1. NbWMo2S8 (P-6m2): LDA (VWN) theoretical Eg 0.00 eV
2. GeSi3O8 (Cmmm), N substitutional on O (site 3 of 3), 12.5% N: DFT (PBEsol) net spin magnetic moment per cell 1 Bohr magnetons, maximum spin magnetic moment on a single atom 0.553 Bohr magnetons